HgPb₃S₂Se₂ (space group No. 8) by r2SCAN => orientationally averaged effective hole mass (harmonic average) 0.458 m_0